Computed values

Within PBEsol on rescaled r²SCAN geometries, (11-21) cleavage of silicon nitride (Si3N4) [P63/m] (β-Si3N4-type, interplanar spacing at the cut 0.52 Å, Si termination top and bottom) (remark: not checked against measurements) is found to have a rigid decohesion energy (sum over both surfaces, no relaxation) of 8.23 J/m² and a critical stress σc for rigid cleavage, estimated at the r²SCAN peak-stress opening of 64.4 GPa. (100) cleavage of magnesium aluminate (MgAl2O4) [Fd-3m] (spinel structure, cut between atomic planes 0.90 Å apart, O outermost on one side and Mg on the other) was studied in PBEsol on rescaled r²SCAN geometries (remark: not checked against measurements; may depend on the slab's thickness), where its rigid decohesion energy (sum over both surfaces, no relaxation) equals 5.38 J/m². Within r²SCAN, (001) cleavage of niobium arsenide (NbAs) [I41md] (NbAs-type, cleaved between atomic layers 1.97 Å apart to give Nb- and As-terminated surfaces) (remark: not checked against measurements; r2SCAN probably overstates the clean faces' magnetism) is found to have a rigid decohesion energy (sum over both surfaces, no relaxation) of 4.14 J/m², a maximum traction under rigid separation of 29.2 GPa, a separation δ at maximum traction of 0.6 Å and an unrelaxed cleavage energy per broken bond of 1.55 eV. (10-10) cleavage of hafnium disulfide (HfS2) [P-3m1] (1T polytype, cleaved between atomic planes 1.05 Å apart, S-terminated on both sides) was studied in rev-vdW-DF2 on rescaled r²SCAN+rVV10 geometries (remark: not checked against measurements), where its rigid decohesion energy (sum over both surfaces, no relaxation) equals 2.14 J/m² and its maximum of the rigid traction-separation curve, estimated at the opening of the r2SCAN+rVV10 maximum equals 15.0 GPa.